First-principles data

* baddeleyite-type HfO₂, Si-Cu pair (Si_Hf–Cuᵢ), charge +1, atom: Cu with 5 O at 1.93 to 2.21 Å, 1 Si at 2.34 Å and 1 Hf at 2.80 Å, part of the defect: PBEsol ΔSCF on r2SCAN geometries (remark: such values missed their lab check, which had only other elements) Cu 2p core-level binding energy shift relative to substitutional Cu on the Hf site in charge state -3 2.42 eV